compound & symmetry & theory & result \\
\hline
monoclinic Ba2LaAg5Se6 & C2/m, No. 12 & r2SCAN+rVV10 & mean Bader charge on silver atoms 0.24 e; mean Bader charge on barium atoms 1.46 e; mean Bader charge on lanthanum atoms 1.82 e; mean Bader charge on selenium atoms -0.99 e \\
cubic Ag4Ru6O19 & I23, No. 197 & r²SCAN & magnetic moment per atom 0.05 μ_B/atom \\
SrYZn4 & P6/mmm & r²SCAN & CIE L* 74; CIELAB a* 8; CIELAB b* (+ yellow, − blue) 2; chroma C* 8 \\
full-Heusler LiPd2Ge & - & r²SCAN & unscreened Drude plasma frequency ħω_p 7.23 eV; energy of the lowest-lying plasmon 14.68 eV; −ε_1/ε_2 at 633 nm 1.3; α_s (opaque sample) 29 %; luminous transmittance of a 10 nm thick film 56 %; avg. Im ε_inter for λ from 800 to 2500 nm 13 \\